With optB88-vdW, we obtain for SnRbCsCl6 in F-43m a theoretical smallest direct gap of 1.858 eV.